Within PET-OMAD-S+D3(BJ) (machine-learned potential), a free-standing 2D crystal of SnPbI₆ in R3 (number of layers: 1) is found to have a cleavage energy of 0.39 J/m². TiVO4 in Cmmm was studied in LDA, where its density of states within about 0.2 eV of the Fermi level equals 0.512 states/eV per atom, its spin polarisation near the Fermi level equals 89.11 % and its largest spin moment on one atom equals 0.891 μB. An I substitutional in trigonal Te in P3₁21 (I doping level: 11.1%) was studied in r²SCAN+D3(BJ) (remark: doubtful: the cells may differ in a second way, such as a distortion that only some of them made, so their differences needn't come from the stated change), where its lattice constant c equals 5.865 Å, its mean distance from the doped site to its 2 nearest neighbours equals 3.250 Å and its change in volume per atom equals 1.658 %. cubic double perovskite MoCaBa₂O₆ was studied in PBE (remark: doubtful), where its mean electron effective mass equals 0.87 electron masses. Within PBE+D3(BJ), a sheet of H2CdO2 is found to have an ionization potential of 4.31 eV. Within PBE, AlGa₂PSb₂ in P3m1 (remark: doubtful: it includes the strain energy of another functional's geometry) is found to have a formation energy of -0.17 eV per atom. Cs2HfTiBr6 in P-3m1 was studied in PET-OMat-S (machine-learned potential), where its volume equals 34.0 Å³ per atom. Within LDA, a neutral Cr antisite on the Cu site in CrCuS₂ in R3m (simulation box of 28 atoms) is found to have a theoretical gap between filled and empty levels of 0.065 eV.